- (Sr₀.₆₅Ca₀.₃₅)₂CuO₃ (No. 71), randomly substituted solid solution: HSE06 hybrid DFT calculated bandgap energy 3.2 eV
- HfTi3O8 (P-1), (010) surface, ending in O over O, O, O and Hf, from the bulk band edges: r2SCAN meta-GGA electron affinity χ 4.8 eV
- PbFCl-type NdSF, Cl-on-S substitution: r²SCAN with HSE06 band edges (remark: further charges may be stable; Its formation energy is below zero at every Fermi level, so either the crystal takes up this defect in bulk, or a competing phase that would limit it isn't listed; 4f levels left out) donor level (+/0) above E_v 2.13 eV, donor level (+/0) below E_c 0.02 eV
- RbVO(P2O7) (P21/c), Ti on V's site: r²SCAN with HSE06 band edges zero-phonon line (ZPL) for electron capture at q = 0 1.87 eV, Franck–Condon relaxation energy on electron trapping by the 0 charge state 1.44 eV, average phonon energy for electron capture in charge state 0 65 meV, Huang–Rhys factor (lower bound) for electron capture in the 0 charge state 22.0, classical electron capture barrier for charge state 0 0.03 eV
- Si-I, C on a lattice site adjacent to S on a lattice site: HSE06 hybrid DFT (remark: shallow levels aren't counted) max. stable charge state 1 e, lower limit of the stable charge-state range 0 e
- B2 S6 Sr3 (No. 15), interstitial Sr, under the most favorable growth conditions for the defect: r²SCAN with HSE06 band edges (remark: further charges may be stable) defect formation enthalpy with the Fermi energy at midgap 3.66 eV
- Be2SnGeP4 (I-4), Be vacancy, site 2c at 0 0.5 0.25: r²SCAN with HSE06 band edges (remark: further charges may be stable) double donor level (2+/+) above E_v 0.34 eV, double donor level (2+/+) below E_c 1.29 eV, transition level (+/-) above E_v 0.71 eV, transition level (+/-) below E_c 0.92 eV, double acceptor level (-/2-) above E_v 0.78 eV, double acceptor level (-/2-) below E_c 0.85 eV
- 2H-AlN, W-on-Al substitution: DD-RSH-CAM emission FWHM at room temperature for electron capture in charge state +2 0.69 eV
- Ca2 Sr1 Te3 (No. 71), Te-site vacancy, Wyckoff site 4j, x = 0.5, y = 0, z = 0.17, optimal growth conditions for forming the defect: r²SCAN+rVV10 with HSE06 band edges (remark: further charges may be stable) defect formation enthalpy with the Fermi energy at midgap 0.01 eV
- Tl2GeSe3 (P-1), self-trapped electron: r²SCAN+rVV10 (remark: no self-trapped carrier was found) trapping energy 0.00 eV
- Cd2 Ge1 P4 Si1 (No. 82), Sb-on-Ge substitution: r²SCAN with HSE06 band edges zero-phonon energy for hole capture at a centre of charge 0 1.52 eV, d_FC (hole capture, initial charge state 0) 0.26 eV, mean phonon energy ħω for hole capture at q = 0 34 meV, Huang–Rhys factor S (lower bound, hole capture, q = 0) 7.6, crossing-point barrier for nonradiative multiphonon hole capture by the center in charge state 0 1.54 eV, free-to-bound emission peak (radiative hole capture, initial q = 0) 1.26 eV
- monoclinic HfO₂ (No. 14), C-on-O substitution adjacent to a Ca-on-Hf substitution: PBE0 (remark: the host may rearrange around C_O–Ca_Hf(+1)) double donor level (2+/+) above E_v 3.41 eV, donor level (+/0) above E_v 3.81 eV
- CdIn4As4Se (R3m), Cd and In on each other's sites, charge: 0: r²SCAN+rVV10 formation energy of a pair of neighbouring anti-site defects 0.24 eV
- (114) Cu1 In3 P2 S2 surface (No. 115), Cu1 In3 P2 S2 termination above Cu1 In3 P2 S2, from the bulk band edges: HSE06 hybrid DFT electron affinity χ 4.4 eV
- CuSc₀.₂₃₃Ga₀.₇₆₇O₂ (No. 166), randomly substituted solid solution: r2SCAN meta-GGA volume 11 Å3/atom
- RuO2 (P42/mnm), dilute S solute: r2SCAN meta-GGA (remark: it replaces O; with a chemical potential of -1.79 eV for the replaced atom) E_sol relative to the pure solute element 1.07 eV